Calculations on GaKP₄O₁₂ [C2/m] (T = 300 K) with r2SCAN yield a four phonon percent of heat carrying phonons scattering of 14 and a tunnelling percent of conductivity of 26.